C<sub>10</sub>H<sub>9</sub>CuN<sub>3</sub>O<sub>6</sub>PV [#2] by r²SCAN+rVV10 => C11 34.2 GPa, C12 9.9 GPa, C13 7.6 GPa, C22 28.9 GPa, C23 14.2 GPa, C33 39.3 GPa
yttrium manganese gallium carbide (Y<sub>2</sub>Mn<sub>2</sub>Ga<sub>2</sub>C) [#12] by r2SCAN meta-GGA => C11 161 GPa, C12 49.0 GPa, C13 32.2 GPa, C22 140 GPa, C23 76.1 GPa, C33 150 GPa
Cs2TlPaS4 [P2/m] by r²SCAN+rVV10 => C44 21.4 GPa, C55 12.7 GPa, C66 18.9 GPa, C15 0.3 GPa, C25 7.5 GPa, C35 -1.7 GPa
ZrSnSi2O7 [C2] by r2SCAN meta-GGA => C46 27.5 GPa
Rh<sub>2</sub>LaAsP [#129] by r2SCAN meta-GGA => C11 246 GPa, C12 94.5 GPa, C13 109 GPa, C33 238 GPa, C44 76.4 GPa, C66 57.7 GPa
calcium lead iodide (CaPb<sub>2</sub>I<sub>6</sub>) [#166] by r²SCAN+rVV10 => C11 28.8 GPa, C12 9.4 GPa, C13 8.6 GPa, C33 19.1 GPa, C44 5.9 GPa, C14 -2.3 GPa
calcium titanium nitride (Ca<sub>4</sub>TiN<sub>4</sub>) [#2] by r2SCAN meta-GGA => C24 11.2 GPa, C25 15.9 GPa, C26 2.8 GPa, C34 -18.0 GPa, C35 3.6 GPa, C36 7.5 GPa
ZrC<sub>5</sub>H<sub>5</sub>Br<sub>3</sub> [#2] by r²SCAN+rVV10 => C11 38.5 GPa, C12 4.4 GPa, C13 12.8 GPa, C22 22.3 GPa, C23 11.3 GPa, C33 29.5 GPa